ωB97X-D3(BJ) predicts that the complex of WH₃Br₂ with AlH₂Br formed when WH₂Br₃ and AlH₃ exchange ligands in the gas phase (multiplicity = 2) has a separation of the aluminum and bromine atoms between which the reaction forms a bond of 2.32 Å and a bond order (Mayer) of the Al–Br bond formed on going from reactants to products of 0.93.